selenium dioxide in Cc, no. 9 by rev-vdW-DF2 (remark: doubtful: it relaxed to a cell whose proportions differ from the given one's by over 8%) => harmonic mean of the directional hole effective masses 2.705 m0